La4Y2Sn3N2 in Imm2, orthorhombic was studied in PBEsol, where its excess enthalpy over a mechanical mixture of I4/mmm La6Sn3N2 and I4/mmm Y6Sn3N2 equals 32.08 meV per atom.